Computed values

## TaW7 (space group P4/mmm)
r2SCAN results
mass density: 18.95 g/cc
ΔE vs. competing phases: 0 meV per atom
cohesion energy: 8.03 eV/atom
electronic density of states at the Fermi level N(E_F): 0.31 per eV per atom

## Sc3Pt2 (space group P-3m1), (0001) surface
RPBE results
remark: on (0001), next to Sc
RPBE energy of O2 fragments coadsorbed on neighboring sites: -8.29 eV

## MoRh6Sn (space group P4/mmm)
r2SCAN results
enthalpy of formation: -0.3 eV/atom

## olivine-type Cd2GeO4 (space group Pnma)
HSEsol results
high-frequency dielectric constant: 3.61
min ω_opt(Γ): 35 cm-1
maximum zone-center phonon frequency with LO-TO splitting: 827 cm-1

## Hf3Pd4As4 (space group Pm), (100) surface
r2SCAN results
surface energy: 1.2 J/m²

## CeAgCd (space group P63/mmc)
r2SCAN results
enthalpy of formation: -0.3 eV/atom

## Co5Ga (space group C2/m)
r2SCAN results
net spin moment: 1.4 μ_B/atom

## Cu2RhZr (space group I4/mmm), (213) facet
r2SCAN+rVV10 results
surface energy: 2.3 J/m²